Calculated properties

We ran DFT-r2SCAN on Ge$_{3}$Si$_{6}$C (Cm) (-1.5% [001] uniaxial strain) and found that its energy relative to the unstrained cell is 2.806 meV/atom and its uniaxial stress, positive in tension is -3.192 GPa.

We ran DFT-HSE06 on Nb$_{4}$Au (Fmmm) and found that its density of states within about 0.4 eV of the Fermi level is 0.745 states/eV per atom.

When IrAlF$_{6}$ (R$\bar{3}$) is calculated with DFT-r2SCAN, the lattice constant a is 4.876 Å, the lattice constant c is 13.17 Å, the density is 6.122 g/cm³ and the mean distance to the nearest neighbour is 1.832 Å.

When In3Pt2 (C2/m) is calculated with HSEsol, the volume is 19.5 Å³ per atom.

When Pt$_{2}$PdCu$_{3}$ (P4/mmm) is calculated with EAM (force field) (remark: doubtful: it relaxed to a cell whose proportions differ from the given one's by over 8%), the volume is 13.0 Å³ per atom.

We ran DFT-PBEsol on Sc$_{2}$ZnAl$_{3}$ (R$\bar{3}$m) and found that its energy of formation is -0.48 eV per atom.

We ran DFT-PBEsol on Ba$_{2}$MgSeO$_{6}$ (Fm$\bar{3}$m) (remark: without LO-TO splitting) and found that its top optical phonon is 667 cm⁻¹.

We ran DFT-PBEsol on ordered Mo$_{0.625}$W$_{0.375}$ (P4/mmm) and found that its volume is 15.5 Å³ per atom.